Calculated properties

Calculations on the Σ49 (853)[-111] symmetric tilt grain boundary in bcc Ta with r²SCAN (remark: not checked against measurements) yield a work of separation of 4.59 J/m².

With RPBE, we obtain for the fcc Ir symmetric tilt GB (Σ = 25, GB plane (534), tilt axis [11-2]) (remark: not checked against measurements) a work of separation of 3.33 J/m².

With RPBE, we obtain for the (33-67)[1-100] symmetric tilt grain boundary in hcp Ru (remark: not checked against measurements) a work of separation of 4.26 J/m².

With r²SCAN, we obtain for the Σ3 (22-1)/(001)[1-10] ATGB of CsCl-type RhAl (remark: not checked against measurements) a work of separation of 3.57 J/m².